Computed values

Compound, Case, Functional, Remark, Result
a-In–Ga–Zn–O with cation ratio In:Ga:Zn = 3:2:1, "O atom (bonded to 3 In and 1 Ga; 3.55 Å from the defect) at interstitial H (charge -1; as a hydroxyl; nearest metals In at 2.6 Å, Zn at 2.6 Å, In at 2.7 Å, Ga at 2.8 Å and Ga at 3.0 Å)", HSE06 on r2SCAN geometries, "such values missed their lab check; a learned potential made the glass; it may ionize in a larger cell; metals trap two of the electrons, and in HSE06 such forms are almost never as stable as charge +1", ¹⁷O quadrupole coupling C_Q (eQV_zz/h) 1.66 MHz
a-InGaZnO4 model prepared by cooling at 3 K/ps, "O atom (bonded to 2 In, 1 Ga and 1 Zn; 3.94 Å from the defect) at an O vacancy with one H 4.4 Å away (charge +1; as H on metal; the missing O was bonded to 2 Ga and 1 Zn; the metals nearest to the vacant site are Ga at 1.8 Å, Ga at 2.0 Å, Zn at 2.7 Å, Zn at 2.9 Å and Zn at 3.2 Å)", HSE06 on r2SCAN geometries, "such values missed their lab check; a learned potential made the glass; the sign means little, as η is near 1", ¹⁷O quadrupole coupling C_Q (eQV_zz/h) 2.57 MHz
Ga-Zn-O in the amorphous phase (Ga:Zn at. ratio 2:1), "O atom (bonded to 2 Ga and 1 Zn at 1.83 to 1.98 Å), non-defective cell, melt-quench realization 3", r²SCAN, such values missed their lab check; a learned potential made the glass, ¹⁷O quadrupole coupling C_Q (eQV_zz/h) 5.86 MHz; electric-field-gradient (EFG) asymmetry η 0.35
In-Zn-O in the amorphous phase (In:Zn at. ratio 1:3), "O atom (bonded to 4 Zn; 3.93 Å from the defect) at interstitial H (charge +1; as a hydroxyl; nearest metals Zn at 2.4 Å, Zn at 2.5 Å, Zn at 2.7 Å, In at 2.8 Å and Zn at 3.0 Å)", LAK on r2SCAN geometries, "such values missed their lab check; a learned potential made the glass; the sign means little, as η is near 1", ¹⁷O quadrupole coupling C_Q (eQV_zz/h) 1.97 MHz